[SCAN+rVV10] HgGeSe in P21/m, (100) surface, 3.9 Å film: ionization energy = 5.16 eV
[HSE06] RbK2SbBr6 in R3, neutral Sb vacancy, 40-atom cell, from the pure elements (remark: doubtful: it includes the strain energy of another functional's geometry): energy of formation = 5.30 eV
[HSE06] Mn₂Se₃ (manganese selenide) in R3̄: maximum spin magnetic moment on a single atom = 4.123 μB
[r2SCAN] Li-Ca-Sc compound Li₄CaSc₃ in Cmmm: density of states within about 0.4 eV of the Fermi energy = 1.171 states/eV per atom, Hill-averaged shear modulus G_H = 16.24 GPa, Young's modulus (Voigt–Reuss–Hill average) = 41.23 GPa, highest zone-center phonon frequency of the computed cell = 348.7 cm⁻¹, Poisson's ratio (Voigt–Reuss–Hill average) = 0.269, polycrystalline longitudinal sound velocity = 5.356 km/s